At the MACE-MPA-0 (machine-learned potential) level, La2SnSe (P4/mmm) shows a bulk elastic modulus of 55 GPa.